HSE06 gives LiCu2VO4 in P-42m a computed E_gap of 2.1 eV.
r2SCAN gives TiMo3B4 in Amm2 a compression modulus of 300 GPa.